DFT results

According to r2SCAN ΔSCF on r2SCAN+rVV10 geometries, a surface W atom (bonded to H and 10 W, and to 2 C of the adsorbate; 0.1 Å above the adsorbate-free surface's top heavy atom) beside reacted SiH2(NEt2)2 (split into C8H21N2Si (on W) and H (on W)) on bare (110)-oriented tungsten surface (coverage = 0.67/nm2) (remark: its lab check passed, but had no case like this; other products may be lower) has an EB(W 4f7/2) (EF = 0, calibrated to one experimental line) of 31.45 eV, a W 4f7/2 binding energy shift relative to the substrate peak of 0.06 eV, an initial-state term of ΔEB(W 4f7/2) relative to the substrate line of 0.24 eV and a W 4f7/2 XPS shift due to final-state effects, measured from the substrate's own peak of -0.18 eV.